1T-hafnium disulfide in No. 164, +3% biaxial strain in the (0001) plane by PBE+D3(BJ) => volume 23 Å3/atom
IrBa2O4 in No. 139, -1.5% uniaxial strain along [100] by DFT-LDA => volume 14 Å3/atom
ZrHf4CN4 in No. 160, -2% biaxial strain in the (0001) plane by GGA-PBE => near-Fermi-level density of states (DOS, window half-width ≈ 0.2 eV) 0.294 states/eV per atom, strain energy 14.57 meV atom⁻¹, average of the two in-plane principal stresses (tension taken as positive) -9.913 GPa
AlInO3 in No. 161 by PBE0@PBE => theoretical lowest direct bandgap 4.534 eV
Sn2ZrTiO6 in P4mm by revTPSS (remark: doubtful) => CBM effective mass 0.91 m_e
Mg4GeSiO8 in C2/m, on the lattice of Mg4SnSiO8 by GGA-PBE => theoretical E_gap 2.8 eV
InScY2N4 in No. 12 by GGA-PBEsol => minimum first-shell coordination distance d_min of In 2.359 Å, maximum distance from In to its first-shell neighbors 2.399 Å
LaScO3 (lanthanum scandate) in No. 156, on the lattice of GdScO3 by GGA-PBE (remark: doubtful) => directionally averaged hole effective mass (harmonic mean) 1.937 m_e
ZnMg2O3 in No. 164 by PBE+D3(BJ) => volume 10 Å3/atom
Mn2FePtNi12 in Pmmm, +2% biaxial strain in the (010) plane, other dimensions held by GGA-PBEsol => magnetic moment per atom 1.1 Bohr magnetons per atom
ReTe2 (rhenium ditelluride), 2D form, on the lattice of WTe2 by GGA-PBE => near-Fermi-level density of states (DOS, window half-width ≈ 0.2 eV) 0.814 states/eV per atom, near-EF spin polarization 65.16 %, maximum local spin moment 0.838 μB
BSb, sheet by GGA-PBE => average nearest-neighbour interatomic distance 2.158 Å, out-of-plane distance between the outermost atoms 0.000 Å, lattice constant a 3.738 Å, avg. NN distance at the Sb site (3 neighbors) 2.158 Å
stishovite (silica) by DFT-LDA => total energy with respect to the C2221 structure -98.59 meV atom⁻¹
ZnCdMgO3 in No. 4, +1.5% biaxial strain in the (001) plane by GGA-PBEsol (remark: doubtful: it relaxed to a cell whose proportions differ from the given one's by over 8%) => volume 13 Å3/atom
SiTeO4 in No. 65, at 15 GPa by GGA-PBE => volume 10 Å3/atom
Ir6ZrBaSi4 in No. 191 by r²SCAN => theoretical E_gap 0.0 eV